Calculated properties

1. Sn2CGe (space group R3m): PBEsol density of states at the Fermi level 0.181 states/eV per atom, mean Fermi velocity 6.063 10⁵ m/s
2. NaSnN (space group P63mc), -3% uniaxial strain along [0001]: HSE06@PBE theoretical smallest direct gap 2.176 eV
3. LiGaW2O8 (space group P2/c): optB88-vdW theoretical smallest direct gap 3.239 eV
4. LiBSe2 (space group Cm), at 15 GPa: PBEsol longest distance from Li to its first shell of neighbours 2.400 Å, change in volume -24.82 %
5. VSi (space group Cmmm): PBE volume 13 Å³/atom
6. Pt3Zn7 (space group Im-3m): PET-OMAD-S (machine-learned potential) (remark: without LO-TO splitting) highest zone-center phonon frequency 246 cm-1
7. Sr3ZrTi2O9 (space group Cmmm), (001)-plane biaxial strain: -0.75%: LDA theoretical band gap 2.1 eV
8. NbC (space group P-6m2): PBE density of states within about 0.2 eV of the Fermi level 0.835 states/eV per atom, mean Fermi velocity 3.576 10⁵ m/s, shear modulus (Hill average) 97.18 GPa, Young's modulus (Hill average) 260.2 GPa, elastic constant C11 453.0 GPa, elastic constant C12 164.8 GPa; vs observed: NbC (B1, Fm-3m): shear modulus = 188 GPa (300 K); NbC (Fm-3m): Young's modulus = 580 GPa
9. Mo4S7Se (space group Cm): PBE hole mass (harmonic mean over directions) 0.728 m_e
10. gamma-Na2Si2O5 (space group I41/a): PBE mean electron effective mass 0.52 m_e
11. YAl3O6 (space group C2/m): PBE theoretical smallest direct gap 4.458 eV
12. CdZn3SSe3 (space group R3m): GW (G₀W₀@PBEsol) theoretical band gap 2.0 eV